Computed values

* LaZnPO (P4/nmm, no. 129): r2SCAN+rVV10 cell volume per atom 18 Å³/atom